Simulation summary

Calculations on LaMg3P3 (P6_3/mmc) with r2SCAN yield a La-site V_zz of 1.81 ×10²¹ V/m², an electric field gradient asymmetry η at the lanthanum nucleus of 0.00, an abs(C_Q) for La of 9.01 MHz and a position of the highest-frequency peak in the lanthanum NQR spectrum of 1.93 MHz.
With r2SCAN+U, we obtain for FrNiNbO2F4 (C2) a Ni-site V_zz of 5.13 ×10²¹ V/m², an electric field gradient asymmetry η at the nickel nucleus of 0.03, an abs(C_Q) for Ni of 20.1 MHz, a position of the highest-frequency peak in the nickel NQR spectrum of 10.0 MHz, a Nb-site V_zz of 13.6 ×10²¹ V/m² and an electric field gradient asymmetry η at the niobium nucleus of 0.69.